DFT results

Within r²SCAN-L, the Ba-Ag-Ga compound Ba₃Ag₈Ga₃ in P1̄ is found to have a density of states within about 0.4 eV of the Fermi level of 0.501 states/eV per atom. Within WC, a Cu dopant on a Pd site (next to 3 Ag, 6 Pd and 5 Sc) in Sc-Pd-Ag compound Sc₃Pd₄Ag in R3̄m (1 out of 16) is found to have a density of states within about 0.4 eV of the Fermi level of 0.602 states/eV per atom. A N dopant on an O site (site 14 of 15) in Magnéli phase Ti₈O₁₅ (1 out of 30) was studied in MS0, where its density of states within about 0.4 eV of the Fermi level equals 0.331 states/eV per atom, its spin polarisation near the Fermi level equals 41.40 %, its net spin moment of the cell equals 2.993 μB and its largest spin moment on one atom equals 0.403 μB. Within HSE06, a neutral Ag vacancy in Zr-Au-Ag compound ZrAu₆Ag in C2/m (supercell of 32 atoms) is found to have a density of states within about 0.4 eV of the Fermi level of 0.344 states/eV per atom. Within PBEsol+D3(BJ), neutral interstitial Sr in Sr-Ca-Ag-Al compound Sr₂CaAg₂Al₇ in C2/m (supercell of 36 atoms) is found to have a density of states within about 0.4 eV of the Fermi level of 0.399 states/eV per atom. Within r2SCAN, a Zr dopant on a Hf site in Hf-Cr-Mn compound Hf₂Cr₃Mn in R3̄m (1 out of 8) is found to have a density of states within about 0.4 eV of the Fermi level of 0.717 states/eV per atom. Within PBEsol, a Bi dopant on a Te site (next to 2 Ge, 3 In and 1 Sn) in In₂SnGeTe₄ in P2/m (4.17% Bi doping) is found to have a density of states within about 0.4 eV of the Fermi level of 0.401 states/eV per atom. V₁₆ON in Cmmm was studied in HSE06, where its density of states within about 0.4 eV of the Fermi level equals 0.666 states/eV per atom and its highest zone-centre vibration of the computed cell equals 754.0 cm⁻¹. Cu substituting for Ir in IrIn6 in P4/mmm (1 in 4) was studied in SG4, where its density of states within about 0.4 eV of the Fermi level equals 0.481 states/eV per atom. Within r2SCAN, a neutral In-on-Pd antisite in ZrPdIn2 in P4/mmm (32-atom cell) is found to have a density of states within about 0.4 eV of the Fermi level of 0.380 states/eV per atom. Within PBEsol, a neutral Sb vacancy in titanium manganese antimonide TiMn₂Sb in Fm3̄m (supercell of 32 atoms) is found to have a density of states within about 0.4 eV of the Fermi level of 0.602 states/eV per atom, a spin polarisation near the Fermi level of -44.49 %, a net spin moment of the cell of 12.84 μB and a largest spin moment on one atom of 1.869 μB. the lanthanum lead selenide La₅Pb₃Se in P6₃/mcm was studied in rev-vdW-DF2, where its density of states within about 0.4 eV of the Fermi level equals 0.738 states/eV per atom. Within r²SCAN+D3(BJ), a neutral Ba vacancy (site 1 of 2) in barium tantalum ruthenium oxide Ba₄TaRu₃O₁₂ in R3̄m (supercell of 40 atoms) is found to have a density of states within about 0.4 eV of the Fermi level of 0.284 states/eV per atom, a spin polarisation near the Fermi level of -58.00 %, a net spin moment of the cell of 7.992 μB and a largest spin moment on one atom of 1.423 μB. A neutral Si vacancy (4-fold site) in zirconium nickel silicide Zr₃Ni₂Si₄ in C2/m (supercell of 27 atoms) was studied in r²SCAN+rVV10, where its density of states within about 0.4 eV of the Fermi level equals 0.455 states/eV per atom. A neutral Pt vacancy (site 2 of 4) in Ta-Pt-Ag compound Ta₂Pt₉Ag in P4/mmm (supercell of 24 atoms) was studied in HSE06, where its density of states within about 0.4 eV of the Fermi level equals 0.289 states/eV per atom. Within PBEsol, the nickel zirconium phosphide NiZrP₂ in P4/nmm is found to have a density of states within about 0.4 eV of the Fermi level of 0.496 states/eV per atom. the Nb-Ru-Li compound NbRu₂Li in Fm3̄m was studied in LDA, where its density of states within about 0.4 eV of the Fermi level equals 0.796 states/eV per atom. Within PBEsol, Hf2CuAs4 in P-4m2 is found to have a density of states within about 0.4 eV of the Fermi level of 0.238 states/eV per atom. the Ca-Zn-Al compound Ca₂Zn₃Al in P6₃/mmc was studied in r2SCAN, where its density of states within about 0.4 eV of the Fermi level equals 0.353 states/eV per atom. S substituting for C in LuB2C in Pbam (1 in 8) was studied in HSE06, where its density of states within about 0.4 eV of the Fermi level equals 0.165 states/eV per atom. Within vdW-DF3-opt1, the Pd-Au-Bi compound Pd₂AuBi in Fm3̄m is found to have a density of states within about 0.4 eV of the Fermi level of 0.376 states/eV per atom. A neutral Pd vacancy (next to 4 Mg and 8 Pd) in MgTaPd6 in P4/mmm (32-atom cell) was studied in PBEsol, where its density of states within about 0.4 eV of the Fermi level equals 0.500 states/eV per atom. Within LDA (VWN), half-Heusler MgPtSn is found to have a density of states within about 0.4 eV of the Fermi level of 0.429 states/eV per atom. A neutral Rh-on-Mg antisite in Mg-Hf-Rh-Zn compound MgHfRh₄Zn₂ in P4/mmm (supercell of 32 atoms) was studied in r2SCAN, where its density of states within about 0.4 eV of the Fermi level equals 0.479 states/eV per atom. A neutral Se vacancy (3-fold site) in Cr4GeSe8 in F-43m (26-atom cell) was studied in r2SCAN, where its density of states within about 0.4 eV of the Fermi level equals 0.179 states/eV per atom, its spin polarisation near the Fermi level equals 40.02 %, its net spin moment of the cell equals 24.31 μB and its largest spin moment on one atom equals 3.247 μB. A neutral N vacancy (site 1 of 4) in Ga₃B₅N₄As₄ in Cm (supercell of 32 atoms) was studied in HSE06, where its density of states within about 0.4 eV of the Fermi level equals 0.065 states/eV per atom. Within rVV10, a neutral S vacancy (site 2 of 7) in Mo₃ReS₇Te in Pm (supercell of 24 atoms) is found to have a density of states within about 0.4 eV of the Fermi level of 0.441 states/eV per atom, a spin polarisation near the Fermi level of 3.41 %, a net spin moment of the cell of 0.439 μB and a largest spin moment on one atom of 0.140 μB. Z phase (NbCrN) was studied in OFR2, where its density of states within about 0.4 eV of the Fermi level equals 0.388 states/eV per atom. Within HSE06, Sc12GaAl3 in P4/mmm is found to have a density of states within about 0.4 eV of the Fermi level of 1.079 states/eV per atom. A neutral Rh vacancy in C15 PuRh₂ (supercell of 24 atoms) was studied in r2SCAN, where its density of states within about 0.4 eV of the Fermi level equals 1.640 states/eV per atom, its spin polarisation near the Fermi level equals 72.55 %, its net spin moment of the cell equals 38.86 μB and its largest spin moment on one atom equals 5.195 μB. SrWGaO5 in C2/c was studied in HISS, where its density of states within about 0.4 eV of the Fermi level equals 0.194 states/eV per atom. Within r2SCAN, LaRu₂SiAs in I4mm is found to have a density of states within about 0.4 eV of the Fermi level of 0.407 states/eV per atom.